Compound & Space group & Case & Method & Remark & Result \\
\hline
indium pyrosilicate & No. 227 & holes & HSE06 with spin–orbit coupling & - & highest power factor over relaxation time (300 K) 30 ×10¹⁰ W/(m K² s); highest power factor over relaxation time (600 K) 41 ×10¹⁰ W/(m K² s); highest power factor over relaxation time (900 K) 42 ×10¹⁰ W/(m K² s) \\
cuprous azide & No. 141 & holes & HSE06 with spin–orbit coupling & - & highest power factor over relaxation time (300 K) 7.7 ×10¹⁰ W/(m K² s); highest power factor over relaxation time (600 K) 22 ×10¹⁰ W/(m K² s); highest power factor over relaxation time (900 K) 46 ×10¹⁰ W/(m K² s) \\
ordered Hg$_{0.5}$Zn$_{0.5}$S & No. 115 & CB electrons & r²SCAN with spin–orbit coupling & - & highest power factor over relaxation time (300 K) 1.3 ×10¹⁰ W/(m K² s); highest power factor over relaxation time (600 K) 3.6 ×10¹⁰ W/(m K² s); highest power factor over relaxation time (900 K) 6.6 ×10¹⁰ W/(m K² s) \\
zinc beryllium sulfide ZnBeS$_2$ & No. 8 & holes & r²SCAN with spin–orbit coupling & - & highest power factor over relaxation time (with a coefficient of at least 100 microvolt per K, 300 K) 6.2 ×10¹⁰ W/(m K² s) \\
SrTeSe$_2$ & No. 6 & CB electrons & r²SCAN with spin–orbit coupling & The undoped crystal's own electrons and holes change the coefficient by 10 μV/K or more up to 10¹⁸ per cm³ at 600 K and up to 10¹⁹ at 900 K, and the second set's often at heavier doping and lower temperature too. Those values hang on the gap, and on giving electrons and holes the same relaxation time. r2SCAN usually makes a gap too narrow. HSE06 gives these bands a gap of 0.78 eV & highest power factor over relaxation time (300 K) 5.2 ×10¹⁰ W/(m K² s); highest power factor over relaxation time (600 K) 18 ×10¹⁰ W/(m K² s); highest power factor over relaxation time (900 K) 34 ×10¹⁰ W/(m K² s) \\
thallium tin oxide Tl$_2$SnO$_3$ & No. 62 & CB electrons & r²SCAN with spin–orbit coupling & - & highest power factor over relaxation time (300 K) 20 ×10¹⁰ W/(m K² s); highest power factor over relaxation time (600 K) 44 ×10¹⁰ W/(m K² s); highest power factor over relaxation time (900 K) 69 ×10¹⁰ W/(m K² s) \\
lead(II) zirconate & No. 167 & CB electrons & HSE06 with spin–orbit coupling & - & highest power factor over relaxation time (with a coefficient of at least 100 microvolt per K, 300 K) 9.2 ×10¹⁰ W/(m K² s); highest power factor over relaxation time (with a coefficient of at least 100 microvolt per K, 600 K) 31 ×10¹⁰ W/(m K² s) \\
Sr$_2$GaSbO$_6$ & No. 87 & CB electrons & r²SCAN with spin–orbit coupling & - & highest power factor over relaxation time (300 K) 2.3 ×10¹⁰ W/(m K² s); highest power factor over relaxation time (600 K) 6.3 ×10¹⁰ W/(m K² s); highest power factor over relaxation time (900 K) 12 ×10¹⁰ W/(m K² s) \\
ordered ZnTe$_{0.5}$Se$_{0.5}$ & No. 156 & CB electrons & HSE06 with spin–orbit coupling & - & highest power factor over relaxation time (300 K) 1.5 ×10¹⁰ W/(m K² s); highest power factor over relaxation time (600 K) 4.2 ×10¹⁰ W/(m K² s); highest power factor over relaxation time (900 K) 7.5 ×10¹⁰ W/(m K² s) \\
divanadium pentoxide & No. 12 & holes & HSE06 with spin–orbit coupling & - & highest power factor over relaxation time (300 K) 27 ×10¹⁰ W/(m K² s); highest power factor over relaxation time (600 K) 44 ×10¹⁰ W/(m K² s); highest power factor over relaxation time (900 K) 55 ×10¹⁰ W/(m K² s) \\
CuInGeSe$_4$ & No. 82 & holes & HSE06 with spin–orbit coupling & - & highest power factor over relaxation time (with a coefficient of at least 100 microvolt per K, 300 K) 12 ×10¹⁰ W/(m K² s) \\
calcium indium niobium oxide CaInNbO$_5$ & No. 15 & CB electrons & r²SCAN with spin–orbit coupling & - & highest power factor over relaxation time (with a coefficient of at least 100 microvolt per K, 600 K) 8.6 ×10¹⁰ W/(m K² s) \\
Ag$_2$MgP$_2$S$_6$ & No. 15 & holes & r²SCAN with spin–orbit coupling & - & highest power factor over relaxation time (300 K) 15 ×10¹⁰ W/(m K² s); highest power factor over relaxation time (600 K) 33 ×10¹⁰ W/(m K² s); highest power factor over relaxation time (900 K) 42 ×10¹⁰ W/(m K² s) \\
ErSCl & Pmmn & electrons & HSE & - & highest power factor over relaxation time (300 K) 18 ×10¹⁰ W/(m K² s); highest power factor over relaxation time (600 K) 52 ×10¹⁰ W/(m K² s); highest power factor over relaxation time (900 K) 85 ×10¹⁰ W/(m K² s) \\
indium gallium aluminum antimonide InGaAlSb$_3$ & No. 44 & CB electrons & r²SCAN with spin–orbit coupling & The undoped crystal's own electrons and holes change the coefficient by 10 μV/K or more up to 10¹⁸ per cm³ at 900 K, and the second set's often at heavier doping and lower temperature too. Those values hang on the gap, and on giving electrons and holes the same relaxation time. r2SCAN usually makes a gap too narrow. HSE06 gives these bands a gap of 0.72 eV & highest power factor over relaxation time (300 K) 14 ×10¹⁰ W/(m K² s); highest power factor over relaxation time (600 K) 35 ×10¹⁰ W/(m K² s); highest power factor over relaxation time (900 K) 58 ×10¹⁰ W/(m K² s) \\
CsNa$_3$Li$_{12}$Ge$_4$O$_{16}$ & No. 87 & CB electrons & r²SCAN with spin–orbit coupling & - & highest power factor over relaxation time (300 K) 2.9 ×10¹⁰ W/(m K² s); highest power factor over relaxation time (600 K) 8.0 ×10¹⁰ W/(m K² s); highest power factor over relaxation time (900 K) 15 ×10¹⁰ W/(m K² s) \\
caesium chlorate & No. 160 & holes & HSE06 with spin–orbit coupling & - & highest power factor over relaxation time (300 K) 7.5 ×10¹⁰ W/(m K² s); highest power factor over relaxation time (600 K) 13 ×10¹⁰ W/(m K² s); highest power factor over relaxation time (900 K) 13 ×10¹⁰ W/(m K² s) \\
BaAg$_2$TiSe$_3$S & No. 1 & holes & HSE06 with spin–orbit coupling & - & highest power factor over relaxation time (300 K) 2.7 ×10¹⁰ W/(m K² s); highest power factor over relaxation time (600 K) 7.4 ×10¹⁰ W/(m K² s); highest power factor over relaxation time (900 K) 13 ×10¹⁰ W/(m K² s) \\
Aurivillius-phase SrBi2Ta2O9 & Cmc21 & electrons & HSE06 with spin–orbit coupling & - & highest power factor over relaxation time (300 K) 6.1 ×10¹⁰ W/(m K² s); highest power factor over relaxation time (600 K) 17 ×10¹⁰ W/(m K² s); highest power factor over relaxation time (900 K) 30 ×10¹⁰ W/(m K² s) \\
Zn$_2$SnGeN$_4$ & No. 31 & CB electrons & HSE06 with spin–orbit coupling & - & highest power factor over relaxation time (300 K) 1.7 ×10¹⁰ W/(m K² s); highest power factor over relaxation time (600 K) 4.6 ×10¹⁰ W/(m K² s); highest power factor over relaxation time (900 K) 8.3 ×10¹⁰ W/(m K² s) \\
yttrium indium sulfide YIn$_3$S$_6$ & No. 11 & CB electrons & HSE06 with spin–orbit coupling & - & highest power factor over relaxation time (300 K) 3.3 ×10¹⁰ W/(m K² s); highest power factor over relaxation time (600 K) 8.3 ×10¹⁰ W/(m K² s); highest power factor over relaxation time (900 K) 13 ×10¹⁰ W/(m K² s) \\
strontium lanthanum hafnium oxide SrLa$_2$HfO$_6$ & No. 146 & holes & r²SCAN with spin–orbit coupling & - & highest power factor over relaxation time (300 K) 21 ×10¹⁰ W/(m K² s); highest power factor over relaxation time (600 K) 26 ×10¹⁰ W/(m K² s); highest power factor over relaxation time (900 K) 26 ×10¹⁰ W/(m K² s) \\
tellurium(IV) oxide & No. 2 & holes & HSE06 with spin–orbit coupling & - & highest power factor over relaxation time (300 K) 13 ×10¹⁰ W/(m K² s); highest power factor over relaxation time (600 K) 20 ×10¹⁰ W/(m K² s); highest power factor over relaxation time (900 K) 20 ×10¹⁰ W/(m K² s) \\
YScO2Se & P21/m & electrons & HSE06 with spin–orbit coupling & - & highest power factor over relaxation time (300 K) 7.1 ×10¹⁰ W/(m K² s); highest power factor over relaxation time (600 K) 20 ×10¹⁰ W/(m K² s); highest power factor over relaxation time (900 K) 37 ×10¹⁰ W/(m K² s) \\